Computed values

wurtzite AlN, substitutional chromium on the aluminum site, charge +2, spin 1/2, about Cs symmetry, nucleus: N with 1 Cr at 1.79 Å and 3 Al at 1.97 to 2.03 Å, 1.79 Å from the atom with the most spin | DD-PBE0 on HSE06 geometries | ¹⁴N isotropic hyperfine coupling constant: -4.86 MHz | ¹⁴N anisotropic hyperfine constant b (A∥ = a + 2b): 2.25 MHz | quadrupolar coupling constant CQ for nitrogen-14: -0.86 MHz | ∫(ρ↑ − ρ↓) dV over the atom's Voronoi cell: -0.034 electrons